Relaxed structures from a DFT study of interstitial As at the 90° Shockley partial in Si (Fd-3m)

They can include metastable forms and reference structures, such as a clean host or a free molecule. Learned potentials proposed many of the starting structures, and made any amorphous part.

The defect in the dipole's cell (AsSi576, charge -1), relaxed in r2SCAN:
577
Lattice="18.8602 -18.9094 0.0129 21.0645 18.9094 -0.0214 0 0 15.3992" pbc="T T T"
Si 19.647 -16.149 0.018
Si 21.834 -15.346 0.017
Si 21.743 -12.989 0.009
Si 17.294 -12.205 0.006
Si 23.927 -12.158 0.006
Si 17.261 -9.84 0.004
Si 19.486 -9.056 0.003
Si 19.514 -6.696 0.004
Si 8.26 -5.885 0.004
Si 21.74 -5.907 0.002
Si 28.349 -5.923 -0.002
Si 28.397 -3.577 0.007
Si 34.81 -3.631 0.044
Si 15.162 -3.532 -0.001
Si 21.83 -3.548 0.002
Si 3.685 -2.757 0.018
Si 17.434 -2.76 0.001
Si 24.056 -2.759 -0.003
Si 17.729 -0.411 0.011
Si 24.356 -0.41 0.034
Si 36.732 -0.413 0.013
Si 1.106 0.399 0.039
Si 19.966 0.396 0.002
Si 34.514 0.354 0.027
Si 20.256 2.745 0.007
Si 27.001 2.707 0.033
Si 7.343 2.793 -0.002
Si 13.742 2.895 0.012
Si 29.32 3.444 0.017
Si 22.507 3.54 0.013
Si 15.952 3.601 0.001
Si 29.356 5.833 0.007
Si 16.017 5.936 -0.004
Si 22.618 5.899 0.004
Si 31.609 6.64 -0.009
Si 18.227 6.709 -0.002
Si 24.863 6.677 0.01
Si 24.894 9.044 0
Si 18.251 9.054 -0.003
Si 20.458 9.849 -0.006
Si 27.13 9.825 0.005
Si 13.84 12.131 -0.009
Si 20.426 12.204 -0.007
Si 27.105 12.201 -0.005
Si 16.025 12.941 0.008
Si 22.635 12.995 -0.007
Si 22.542 15.353 -0.006
Si 18.109 16.132 0
Si 3.365 -0.397 0.085
Si 7.632 0.429 0.07
Si 26.628 0.36 0.056
Si 13.34 0.613 0.261
Si 11.13 0.619 1.255
Si 31.32 0.435 1.59
Si 11.717 -3.427 1.802
Si 10.576 2.871 1.757
Si 16.323 -16.143 1.935
Si 18.525 -15.346 1.94
Si 18.422 -12.991 1.933
Si 25.03 -12.953 1.917
Si 13.957 -12.193 1.93
Si 20.628 -12.206 1.932
Si 20.588 -9.854 1.928
Si 13.922 -9.821 1.921
Si 27.194 -9.807 1.896
Si 22.792 -9.064 1.928
Si 29.411 -9.071 1.91
Si 9.433 -9.047 1.933
Si 16.154 -9.038 1.934
Si 16.174 -6.671 1.936
Si 22.807 -6.724 1.927
Si 29.417 -6.746 1.915
Si 9.436 -6.641 1.923
Si 25.016 -5.966 1.916
Si 31.624 -6 1.926
Si 18.418 -5.901 1.933
Si 11.686 -5.827 1.863
Si 25.049 -3.637 1.914
Si 4.838 -3.535 1.947
Si 18.512 -3.542 1.939
Si 27.242 -2.909 1.927
Si 20.757 -2.754 1.932
Si 33.7 -2.801 1.948
Si 14.052 -2.704 1.905
Si 20.996 -0.401 1.943
Si 23.245 0.395 1.932
Si 37.755 0.412 1.938
Si 16.964 2.75 1.93
Si 23.603 2.74 1.937
Si 30.667 2.703 1.859
Si 4.081 2.764 1.933
Si 19.19 3.543 1.932
Si 32.888 3.541 1.907
Si 6.231 3.613 1.902
Si 12.71 3.733 1.915
Si 19.298 5.899 1.924
Si 25.983 5.875 1.933
Si 32.802 5.903 1.911
Si 12.735 6.041 1.919
Si 28.252 6.621 1.945
Si 14.952 6.736 1.919
Si 21.522 6.696 1.926
Si 8.347 6.778 1.854
Si 28.27 9.022 1.928
Si 14.957 9.061 1.918
Si 21.558 9.056 1.921
Si 17.158 9.838 1.923
Si 23.782 9.846 1.922
Si 17.127 12.178 1.928
Si 23.758 12.211 1.921
Si 19.315 12.989 1.919
Si 25.982 13.008 1.92
Si 19.224 15.342 1.919
Si 21.408 16.145 1.918
Si 21.114 18.507 1.936
Si 31.56 -3.673 1.966
Si 7.06 -2.705 1.954
Si 27.531 -0.61 1.994
Si 14.521 -0.374 2.005
Si 33.485 -0.428 1.967
Si 4.49 0.418 2.005
Si 16.738 0.396 1.959
Si 25.895 3.504 1.952
Si 6.8 -0.337 2.108
Si 29.738 -0.742 2.718
Si 11.23 -0.341 3.461
Si 9.468 3.69 3.692
Si 26.09 -9.071 3.832
Si 12.782 -9.029 3.842
Si 26.094 -6.746 3.844
Si 12.792 -6.632 3.821
Si 28.309 -6.029 3.847
Si 30.383 -2.821 3.844
Si 10.658 -2.65 3.751
Si 13.681 2.784 3.821
Si 34.047 2.766 3.85
Si 29.423 3.284 3.849
Si 15.899 3.548 3.849
Si 36.259 3.568 3.848
Si 29.398 5.735 3.844
Si 15.994 5.899 3.843
Si 22.625 5.906 3.848
Si 9.453 6.015 3.757
Si 31.627 6.637 3.841
Si 18.209 6.684 3.847
Si 24.871 6.691 3.847
Si 11.645 6.783 3.84
Si 18.241 9.033 3.844
Si 11.642 9.104 3.84
Si 24.91 9.064 3.843
Si 13.86 9.83 3.84
Si 20.447 9.838 3.845
Si 27.152 9.858 3.84
Si 13.846 12.153 3.84
Si 20.419 12.194 3.842
Si 27.149 12.251 3.839
Si 16.023 12.976 3.842
Si 22.624 12.988 3.842
Si 22.527 15.344 3.843
Si 18.122 16.148 3.844
Si 19.649 -16.144 3.871
Si 21.835 -15.342 3.87
Si 15.094 -12.98 3.859
Si 21.736 -12.992 3.86
Si 17.311 -12.197 3.863
Si 23.928 -12.194 3.853
Si 10.551 -9.871 3.855
Si 23.89 -9.853 3.851
Si 17.272 -9.836 3.857
Si 19.494 -9.057 3.856
Si 19.519 -6.699 3.855
Si 15.053 -5.87 3.861
Si 21.74 -5.909 3.853
Si 8.324 -5.806 3.858
Si 28.264 -3.726 3.852
Si 21.831 -3.554 3.855
Si 34.816 -3.585 3.854
Si 15.12 -3.494 3.868
Si 8.312 -3.39 3.851
Si 3.662 -2.763 3.863
Si 24.054 -2.776 3.85
Si 17.411 -2.747 3.867
Si 3.348 -0.401 3.877
Si 17.695 -0.397 3.929
Si 24.276 -0.418 3.854
Si 36.721 -0.397 3.867
Si 26.502 0.336 3.851
Si 1.119 0.408 3.865
Si 13.426 0.425 3.899
Si 19.954 0.396 3.893
Si 34.498 0.424 3.859
Si 20.259 2.745 3.859
Si 27.031 2.651 3.851
Si 7.296 2.897 3.855
Si 22.509 3.543 3.854
Si 7.705 0.607 4.125
Si 29.725 -0.753 5.033
Si 9.908 0.611 5.124
Si 10.447 2.856 5.624
Si 31.556 -3.66 5.729
Si 11.707 -3.437 5.737
Si 27.513 -0.603 5.723
Si 33.474 -0.429 5.742
Si 12.658 3.59 5.749
Si 28.252 6.619 5.744
Si 8.359 6.753 5.709
Si 16.325 -16.145 5.805
Si 18.527 -15.35 5.803
Si 18.424 -12.993 5.794
Si 25.025 -12.942 5.793
Si 13.957 -12.192 5.784
Si 20.63 -12.207 5.79
Si 20.587 -9.854 5.785
Si 13.923 -9.821 5.769
Si 27.199 -9.824 5.752
Si 9.432 -9.052 5.779
Si 22.793 -9.066 5.777
Si 29.406 -9.057 5.779
Si 16.156 -9.042 5.781
Si 16.18 -6.678 5.777
Si 22.806 -6.724 5.78
Si 29.413 -6.736 5.782
Si 9.433 -6.65 5.78
Si 25.013 -5.962 5.771
Si 31.621 -5.99 5.772
Si 18.423 -5.906 5.781
Si 11.68 -5.834 5.76
Si 25.046 -3.634 5.787
Si 4.821 -3.547 5.778
Si 18.521 -3.549 5.781
Si 27.24 -2.906 5.777
Si 20.766 -2.755 5.783
Si 33.698 -2.798 5.757
Si 7.03 -2.707 5.769
Si 14.012 -2.697 5.818
Si 21.037 -0.405 5.799
Si 4.32 0.409 5.834
Si 23.27 0.395 5.79
Si 37.783 0.413 5.786
Si 16.946 2.744 5.779
Si 23.607 2.742 5.77
Si 30.666 2.705 5.84
Si 4.078 2.773 5.786
Si 19.179 3.536 5.777
Si 25.897 3.505 5.75
Si 32.887 3.544 5.79
Si 6.235 3.632 5.8
Si 12.704 5.937 5.752
Si 19.293 5.894 5.771
Si 25.984 5.876 5.761
Si 32.802 5.905 5.772
Si 14.919 6.694 5.763
Si 21.519 6.691 5.77
Si 14.94 9.032 5.76
Si 28.269 9.02 5.752
Si 21.555 9.051 5.767
Si 17.146 9.822 5.762
Si 23.779 9.841 5.765
Si 17.123 12.168 5.755
Si 23.752 12.204 5.764
Si 19.312 12.985 5.766
Si 25.973 12.999 5.76
Si 19.226 15.341 5.766
Si 21.414 16.146 5.772
Si 21.159 18.514 5.787
Si 6.529 -0.372 5.886
Si 14.253 -0.336 5.948
Si 16.572 0.403 5.852
Si 31.315 0.439 6.128
Si 9.814 -0.372 7.308
Si 10.407 -2.681 7.594
Si 9.466 3.68 7.583
Si 9.444 6.003 7.635
Si 19.647 -16.149 7.734
Si 21.834 -15.346 7.726
Si 15.074 -13.001 7.717
Si 21.743 -12.989 7.716
Si 17.294 -12.205 7.719
Si 23.927 -12.158 7.711
Si 10.549 -9.868 7.711
Si 17.262 -9.84 7.712
Si 23.903 -9.816 7.705
Si 12.784 -9.054 7.695
Si 19.486 -9.056 7.711
Si 26.111 -9.033 7.678
Si 12.812 -6.669 7.673
Si 19.514 -6.696 7.712
Si 26.135 -6.693 7.691
Si 8.26 -5.885 7.703
Si 15.067 -5.898 7.704
Si 21.74 -5.906 7.708
Si 28.35 -5.92 7.701
Si 28.398 -3.574 7.697
Si 34.809 -3.63 7.662
Si 8.185 -3.511 7.696
Si 15.162 -3.532 7.705
Si 21.83 -3.548 7.716
Si 3.684 -2.757 7.721
Si 17.434 -2.76 7.708
Si 24.055 -2.759 7.709
Si 30.618 -2.835 7.71
Si 17.729 -0.411 7.717
Si 24.351 -0.409 7.697
Si 36.731 -0.412 7.698
Si 19.966 0.395 7.709
Si 26.62 0.363 7.668
Si 34.513 0.354 7.676
Si 20.256 2.744 7.7
Si 26.999 2.708 7.672
Si 34.018 2.696 7.718
Si 7.342 2.793 7.699
Si 13.742 2.894 7.71
Si 29.318 3.443 7.683
Si 22.506 3.541 7.691
Si 36.227 3.543 7.714
Si 15.952 3.602 7.7
Si 29.356 5.832 7.683
Si 16.017 5.936 7.691
Si 22.618 5.9 7.692
Si 31.609 6.64 7.692
Si 11.647 6.749 7.674
Si 18.227 6.709 7.694
Si 24.863 6.677 7.684
Si 24.894 9.044 7.687
Si 11.644 9.072 7.678
Si 18.251 9.054 7.689
Si 13.859 9.81 7.687
Si 20.458 9.848 7.693
Si 27.13 9.824 7.677
Si 13.838 12.135 7.68
Si 20.426 12.204 7.692
Si 27.105 12.201 7.681
Si 16.024 12.942 7.672
Si 22.634 12.995 7.693
Si 22.542 15.353 7.697
Si 18.108 16.132 7.683
Si 3.364 -0.397 7.803
Si 1.105 0.399 7.775
Si 7.633 0.43 7.773
Si 13.342 0.613 7.962
Si 31.223 -0.596 8.213
Si 11.132 0.618 8.954
Si 11.717 -3.425 9.503
Si 33.332 -0.614 9.451
Si 10.578 2.869 9.456
Si 18.418 -12.996 9.643
Si 25.03 -12.955 9.62
Si 13.89 -12.267 9.637
Si 20.627 -12.2 9.638
Si 13.889 -9.872 9.627
Si 20.597 -9.844 9.632
Si 27.19 -9.813 9.6
Si 16.128 -9.069 9.638
Si 29.402 -9.08 9.616
Si 9.429 -9.042 9.634
Si 22.806 -9.04 9.631
Si 29.398 -6.756 9.62
Si 16.162 -6.692 9.64
Si 22.836 -6.69 9.63
Si 9.435 -6.638 9.624
Si 31.611 -6.057 9.637
Si 18.408 -5.912 9.638
Si 25.053 -5.904 9.617
Si 11.685 -5.825 9.566
Si 31.601 -3.747 9.625
Si 25.136 -3.553 9.623
Si 4.837 -3.54 9.646
Si 18.508 -3.548 9.645
Si 33.759 -2.911 9.613
Si 20.755 -2.754 9.641
Si 27.355 -2.783 9.625
Si 14.051 -2.702 9.607
Si 21.013 -0.4 9.645
Si 27.579 -0.433 9.632
Si 23.271 0.398 9.621
Si 23.593 2.747 9.617
Si 4.085 2.761 9.637
Si 16.969 2.751 9.628
Si 32.722 3.361 9.626
Si 19.196 3.546 9.631
Si 25.873 3.521 9.6
Si 6.234 3.612 9.605
Si 12.711 3.73 9.615
Si 32.716 5.784 9.616
Si 19.3 5.902 9.623
Si 25.971 5.89 9.61
Si 12.737 6.037 9.618
Si 14.956 6.727 9.617
Si 21.526 6.693 9.622
Si 28.227 6.667 9.603
Si 8.346 6.773 9.557
Si 14.962 9.05 9.61
Si 21.559 9.053 9.619
Si 28.257 9.052 9.607
Si 17.159 9.838 9.613
Si 23.785 9.84 9.617
Si 17.125 12.178 9.606
Si 23.758 12.206 9.619
Si 19.312 12.989 9.616
Si 25.983 13.001 9.615
Si 19.212 15.341 9.614
Si 21.398 16.143 9.619
Si 16.31 -16.163 9.659
Si 18.514 -15.354 9.655
Si 7.059 -2.707 9.654
Si 14.524 -0.373 9.708
Si 29.785 0.347 9.708
Si 4.495 0.415 9.715
Si 16.74 0.398 9.663
Si 37.673 0.384 9.674
Si 30.36 2.659 9.656
Si 21.063 18.5 9.655
Si 6.802 -0.34 9.811
Si 11.231 -0.341 11.16
Si 10.656 -2.648 11.45
Si 9.471 3.684 11.391
Si 12.77 -9.04 11.541
Si 26.104 -9.041 11.531
Si 26.12 -6.703 11.543
Si 12.788 -6.638 11.52
Si 28.332 -5.959 11.546
Si 28.365 -3.623 11.55
Si 30.562 -2.902 11.549
Si 24.083 -2.747 11.55
Si 33.932 2.632 11.549
Si 13.685 2.783 11.521
Si 15.905 3.546 11.548
Si 29.237 3.517 11.549
Si 36.168 3.49 11.547
Si 15.999 5.895 11.542
Si 22.627 5.905 11.548
Si 29.326 5.883 11.544
Si 9.453 6.008 11.456
Si 31.595 6.625 11.54
Si 18.211 6.689 11.547
Si 24.873 6.686 11.547
Si 11.645 6.773 11.539
Si 18.239 9.041 11.543
Si 11.641 9.092 11.539
Si 24.91 9.061 11.543
Si 13.867 9.793 11.539
Si 20.449 9.836 11.544
Si 27.149 9.862 11.54
Si 13.855 12.109 11.539
Si 20.415 12.192 11.542
Si 27.146 12.252 11.539
Si 16.032 12.93 11.542
Si 22.623 12.982 11.542
Si 22.519 15.339 11.542
Si 18.114 16.144 11.543
Si 19.657 -16.148 11.57
Si 21.84 -15.339 11.569
Si 15.043 -13.046 11.559
Si 21.743 -12.986 11.559
Si 17.271 -12.232 11.563
Si 23.935 -12.181 11.553
Si 10.545 -9.879 11.555
Si 17.254 -9.864 11.557
Si 23.904 -9.833 11.55
Si 19.482 -9.067 11.556
Si 19.52 -6.705 11.555
Si 15.047 -5.876 11.561
Si 21.746 -5.902 11.553
Si 8.322 -5.804 11.557
Si 34.837 -3.646 11.555
Si 15.117 -3.498 11.568
Si 21.851 -3.546 11.555
Si 8.311 -3.39 11.551
Si 3.657 -2.771 11.562
Si 17.405 -2.747 11.566
As 30.9 -0.54 11.557
Si 3.337 -0.41 11.575
Si 17.703 -0.398 11.629
Si 24.319 -0.394 11.553
Si 36.519 -0.425 11.566
Si 34.144 0.248 11.56
Si 1.103 0.4 11.564
Si 13.426 0.426 11.598
Si 19.967 0.397 11.594
Si 26.552 0.404 11.553
Si 20.267 2.747 11.559
Si 26.943 2.743 11.551
Si 7.299 2.892 11.555
Si 22.518 3.542 11.554
Si 7.712 0.603 11.824
Si 9.912 0.61 12.825
Si 10.449 2.854 13.324
Si 27.194 -9.83 13.447
Si 11.706 -3.435 13.435
Si 29.782 0.346 13.404
Si 37.702 0.384 13.449
Si 30.359 2.658 13.443
Si 12.661 3.588 13.448
Si 8.357 6.748 13.404
Si 16.312 -16.164 13.481
Si 18.516 -15.358 13.488
Si 18.421 -12.998 13.484
Si 25.025 -12.944 13.49
Si 13.889 -12.267 13.476
Si 20.629 -12.202 13.483
Si 13.889 -9.873 13.463
Si 20.597 -9.845 13.48
Si 16.129 -9.074 13.476
Si 29.397 -9.068 13.472
Si 9.428 -9.047 13.478
Si 22.807 -9.042 13.473
Si 16.167 -6.7 13.472
Si 22.836 -6.691 13.477
Si 29.394 -6.748 13.475
Si 9.432 -6.647 13.478
Si 31.61 -6.056 13.463
Si 18.412 -5.918 13.475
Si 25.051 -5.899 13.469
Si 11.678 -5.832 13.457
Si 31.601 -3.748 13.472
Si 4.821 -3.553 13.478
Si 18.517 -3.556 13.474
Si 25.134 -3.55 13.477
Si 33.757 -2.91 13.495
Si 20.765 -2.755 13.475
Si 27.355 -2.784 13.478
Si 7.029 -2.71 13.467
Si 14.01 -2.696 13.515
Si 21.057 -0.404 13.499
Si 27.573 -0.434 13.479
Si 4.326 0.406 13.522
Si 16.574 0.405 13.548
Si 23.299 0.397 13.501
Si 16.952 2.745 13.48
Si 23.599 2.748 13.49
Si 4.083 2.771 13.481
Si 32.721 3.363 13.469
Si 19.185 3.538 13.478
Si 25.877 3.522 13.503
Si 6.238 3.63 13.497
Si 32.715 5.785 13.466
Si 12.706 5.933 13.452
Si 19.295 5.897 13.472
Si 25.972 5.889 13.484
Si 14.924 6.684 13.464
Si 21.523 6.689 13.473
Si 28.227 6.667 13.486
Si 14.947 9.019 13.466
Si 21.557 9.049 13.469
Si 28.256 9.05 13.473
Si 17.147 9.822 13.471
Si 23.782 9.835 13.469
Si 17.121 12.167 13.476
Si 23.752 12.199 13.465
Si 19.31 12.984 13.468
Si 25.973 12.992 13.464
Si 19.215 15.34 13.471
Si 21.404 16.143 13.471
Si 21.109 18.506 13.467
Si 6.532 -0.375 13.581
Si 14.253 -0.334 13.646
Si 33.323 -0.615 13.66
Si 31.216 -0.601 14.904
Si 9.815 -0.373 15.007
Si 10.407 -2.682 15.293
Si 9.466 3.68 15.282
Si 9.444 6.003 15.332
Si 15.074 -13.001 15.4
Si 10.549 -9.868 15.401
Si 23.903 -9.817 15.4
Si 12.784 -9.054 15.388
Si 26.11 -9.033 15.372
Si 12.812 -6.669 15.366
Si 26.134 -6.694 15.387
Si 15.067 -5.898 15.398
Si 8.185 -3.511 15.395
Si 30.619 -2.844 15.389
Si 34.018 2.696 15.378
Si 36.227 3.543 15.377
Si 11.647 6.748 15.37
Si 11.644 9.072 15.373
Si 13.86 9.807 15.385
